First-principles data

With PBEsol+DMFT, we obtain for a scandium-on-hafnium substitution (Sc$_{Hf}$) in Al$_{4}$CrHf (#51) (25% Sc) a largest long-lived d-shell local moment in the paramagnetic state of 1.408 μB and a largest instantaneous d-shell magnetic moment of 2.354 μB.
With PBEsol+DMFT, we obtain for a neutral Co vacancy (next to 12 Co) in IrCo4 (I4/mmm) (25-atom cell) a largest long-lived d-shell local moment in the paramagnetic state of 0.951 μB and a largest instantaneous d-shell magnetic moment of 1.677 μB.
Calculations on Au substituting for Zn in Fe3ZnC (Pm-3m) (1 in 8) with PBEsol+DMFT yield a largest long-lived d-shell local moment in the paramagnetic state of 1.352 μB and a largest instantaneous d-shell magnetic moment of 2.119 μB.
With PBEsol+DMFT, we obtain for WNb$_{2}$TaO$_{8}$ (#44) a largest long-lived d-shell local moment in the paramagnetic state of 0.176 μB, a largest instantaneous d-shell magnetic moment of 1.461 μB and a mass enhancement m*/m of 1.133.
Calculations on a nickel-on-cadmium substitution (Ni$_{Cd}$) in cadmium silicon phosphide (#122) (1 in 10) with PBEsol+DMFT yield a largest long-lived d-shell local moment in the paramagnetic state of 0.182 μB and a largest instantaneous d-shell magnetic moment of 0.903 μB.
With PBEsol+DMFT, we obtain for tetrataenite (FeNi) a largest long-lived d-shell local moment in the paramagnetic state of 2.087 μB and a largest instantaneous d-shell magnetic moment of 2.505 μB.
With PBEsol+DMFT, we obtain for a rubidium-on-cesium substitution (Rb$_{Cs}$) in cesium hexachlororuthenate(IV) (#225) (1 in 8) a largest long-lived d-shell local moment in the paramagnetic state of 1.760 μB and a largest instantaneous d-shell magnetic moment of 2.137 μB.
With PBEsol+DMFT, we obtain for a nickel-on-zinc substitution (Ni$_{Zn}$) (next to 4 Ge and 8 Pt) in Zn$_{2}$Pt$_{4}$MgGe (#123) (25% Ni) a largest long-lived d-shell local moment in the paramagnetic state of 0.429 μB and a largest instantaneous d-shell magnetic moment of 1.012 μB.
With PBEsol+DMFT, we obtain for the (110) surface of TiMnRuSn (F-43m) (4.3 Å film) a largest long-lived d-shell local moment in the paramagnetic state of 2.946 μB and a largest instantaneous d-shell magnetic moment of 3.237 μB.
With PBEsol+DMFT, we obtain for a (1 1 0)-oriented GaIrFeHf surface (#216) (4.3 Å film) a largest long-lived d-shell local moment in the paramagnetic state of 1.564 μB, a largest instantaneous d-shell magnetic moment of 2.215 μB and a mass enhancement m*/m of 2.822.
Calculations on Ga$_{2}$Co$_{3}$Mn (#65) with PBEsol+DMFT yield a largest long-lived d-shell local moment in the paramagnetic state of 3.426 μB and a largest instantaneous d-shell magnetic moment of 3.610 μB.
Calculations on a neutral yttrium-on-iridium antisite defect (Y$_{Ir}$) in RhIrY$_{2}$ (#123) (32-atom cell) with PBEsol+DMFT yield a largest long-lived d-shell local moment in the paramagnetic state of 0.078 μB and a largest instantaneous d-shell magnetic moment of 1.195 μB.
With PBEsol+DMFT, we obtain for a manganese-on-nickel substitution (Mn$_{Ni}$) (site 2 of 2) in CuNi$_{2}$Pt$_{4}$Co (#99) (12.5% Mn) a largest long-lived d-shell local moment in the paramagnetic state of 3.434 μB and a largest instantaneous d-shell magnetic moment of 3.606 μB.
Calculations on VTi$_{3}$C$_{2}$N$_{2}$ (#123) with PBEsol+DMFT yield a largest long-lived d-shell local moment in the paramagnetic state of 0.300 μB and a largest instantaneous d-shell magnetic moment of 1.752 μB.
With PBEsol+DMFT, we obtain for Cr$_{2}$Ti$_{2}$C$_{3}$ (#12) a largest long-lived d-shell local moment in the paramagnetic state of 0.281 μB, a largest instantaneous d-shell magnetic moment of 1.888 μB and a mass enhancement m*/m of 1.262.
With PBEsol+DMFT, we obtain for neutral interstitial thallium (Tl$_{i}$) in AlMnTlF$_{6}$ (#149) (27-atom cell) a largest long-lived d-shell local moment in the paramagnetic state of 4.923 μB and a largest instantaneous d-shell magnetic moment of 4.930 μB.
With PBEsol+DMFT, we obtain for the Ta$_\text{Mo}$ defect in Ti$_{2}$WMoC$_{3}$ (#1) (substituted fraction x = 1/4) a largest long-lived d-shell local moment in the paramagnetic state of 0.108 μB and a largest instantaneous d-shell magnetic moment of 1.739 μB.
Calculations on Ag$_{2}$CuCo$_{7}$ (#38) with PBEsol+DMFT yield a largest long-lived d-shell local moment in the paramagnetic state of 1.170 μB, a largest instantaneous d-shell magnetic moment of 1.729 μB and a mass enhancement m*/m of 2.834.
Calculations on Ge substituting for V in D022 VAl3 (I4/mmm) (1 in 9) with PBEsol+DMFT yield a largest long-lived d-shell local moment in the paramagnetic state of 0.290 μB and a largest instantaneous d-shell magnetic moment of 1.914 μB.
Calculations on potassium copper fluoride (#221) with PBEsol+DMFT yield a largest long-lived d-shell local moment in the paramagnetic state of 0.957 μB and a largest instantaneous d-shell magnetic moment of 0.979 μB.
With PBEsol+DMFT, we obtain for Ti3Fe2Pd (P4/mmm) a largest long-lived d-shell local moment in the paramagnetic state of 0.167 μB, a largest instantaneous d-shell magnetic moment of 1.686 μB and a mass enhancement m*/m of 1.238.
Calculations on a nanosheet of MoZrTi$_{2}$Te$_{8}$ (#10) (2 layers) with PBEsol+DMFT (remark: not the ground state) yield a largest long-lived d-shell local moment in the paramagnetic state of 1.271 μB and a largest instantaneous d-shell magnetic moment of 2.182 μB.
With PBEsol+DMFT, we obtain for the (100) surface of Co2Pt4Ni3 (C2/m) (12.2 Å film) a largest long-lived d-shell local moment in the paramagnetic state of 1.831 μB, a largest instantaneous d-shell magnetic moment of 1.990 μB and a mass enhancement m*/m of 3.400.
Calculations on NiLuLiGe (#216) with PBEsol+DMFT yield a largest long-lived d-shell local moment in the paramagnetic state of 0.000 μB and a largest instantaneous d-shell magnetic moment of 0.987 μB.
Calculations on a slab model of the (10$\bar{1}$0) surface of GaCo$_{3}$Mg$_{2}$ (about 8 Å thick (on the ordered crystal's own axes)) with PBEsol+DMFT yield a largest long-lived d-shell local moment in the paramagnetic state of 0.842 μB, a largest instantaneous d-shell magnetic moment of 1.511 μB and a mass enhancement m*/m of 2.375.
Calculations on Rh2InP (Pmmn) with PBEsol+DMFT yield a largest long-lived d-shell local moment in the paramagnetic state of 0.000 μB, a largest instantaneous d-shell magnetic moment of 1.178 μB and a mass enhancement m*/m of 1.060.
With PBEsol+DMFT, we obtain for D019 GaFe$_{3}$ (#194) a largest long-lived d-shell local moment in the paramagnetic state of 1.457 μB and a largest instantaneous d-shell magnetic moment of 2.183 μB.
With PBEsol+DMFT, we obtain for the (100) surface of CoPdSi (P4/nmm) (10.5 Å film) a largest long-lived d-shell local moment in the paramagnetic state of 0.744 μB, a largest instantaneous d-shell magnetic moment of 1.488 μB and a mass enhancement m*/m of 1.788.
Calculations on a sheet of CoO8Cl2 (R-3) (1 layer) with PBEsol+DMFT yield a largest long-lived d-shell local moment in the paramagnetic state of 2.862 μB and a largest instantaneous d-shell magnetic moment of 2.889 μB.
With PBEsol+DMFT, we obtain for Sb substituting for Cr in CrN (I4/mmm) (1 in 16) a largest long-lived d-shell local moment in the paramagnetic state of 2.897 μB and a largest instantaneous d-shell magnetic moment of 3.126 μB.
Calculations on a neutral silicon vacancy (V$_{Si}$) in titanium monosilicide (#65) (32-atom cell) with PBEsol+DMFT yield a largest long-lived d-shell local moment in the paramagnetic state of 0.160 μB and a largest instantaneous d-shell magnetic moment of 1.627 μB.
With PBEsol+DMFT, we obtain for a bismuth-on-antimony substitution (Bi$_{Sb}$) in SnNiSb (#166) (1 in 8) a largest long-lived d-shell local moment in the paramagnetic state of 0.053 μB and a largest instantaneous d-shell magnetic moment of 0.957 μB.